Computed values

Compound; Space group; Method; Result
Ca6Ag5Au; Cmmm, #65; r2SCAN; "plasma frequency 5.77 eV; rms Fermi velocity 6.46 ×10⁵ m/s; resistivity times mean free path 10.5 ×10⁻¹⁶ Ω m²; lowest plasma frequency 5.73 eV; highest plasma frequency 5.81 eV; resistivity times mean free path along best axis 10.4 ×10⁻¹⁶ Ω m²"
CaRh12B6; R-3m, #166; r2SCAN; "absorption of a small sphere in water (400 to 700 nm) 14 μm²/μm³; absorption of a small sphere in water (700 to 1350 nm) 4.3 μm²/μm³"